| crystal | symmetry | functional | alloy formation enthalpy from the C2 parent compounds Hg2ZnTe3 and Hg2CdTe3 [meV atom⁻¹] |
|---|---|---|---|
| Hg4ZnCdTe6 | C2 | PBE | -0.238 |